Crystal, Symmetry, Method, Result, measured
hexagonal GaS, -, r2SCAN with spin–orbit coupling, r²SCAN energy gap with spin-orbit interaction 1.91 eV, "band gap = 2.59 eV (hexagonal, indirect)"
NdRhGe, "Pnma, no. 62", r²SCAN, imaginary dielectric function ε_2 (interband only) at 0.5 eV 43; imaginary dielectric function ε_2 (interband only) at 0.75 eV 41; imaginary dielectric function ε_2 (interband only) at 1 eV 37; imaginary dielectric function ε_2 (interband only) at 1.25 eV 23; imaginary dielectric function ε_2 (interband only) at 1.5 eV 18; imaginary dielectric function ε_2 (interband only) at 2 eV 17, -
IrAgZn2, "P4/mmm, no. 123", r²SCAN, ρλ product along the least favorable axis 19.4 ×10⁻¹⁶ Ω m², -
Sr2Pt6SnSi, C2/m, r²SCAN, colour parameter L* 78; CIELAB a* 1; b* 0.00; C* 1, -
Ag5Al7, "Pmm2, no. 25", r²SCAN, ρλ product along the least favorable axis 14.3 ×10⁻¹⁶ Ω m², -
Pr2Hf2O5S2, "I4/mmm, no. 139", r²SCAN, atomic volume 17.5 Å³/atom, -
Rb2TlCrF6, "Fm-3m, no. 225", r2SCAN+U, energy above hull (E_hull) 18 meV per atom; theoretical density 4.88 g/cc; formation enthalpy with spin-orbit coupling -2.846 eV/atom, -
InZrS2, R-3m, r2SCAN+rVV10, shortest Zr–S distance 2.56 Å; shortest In–S distance 2.89 Å, -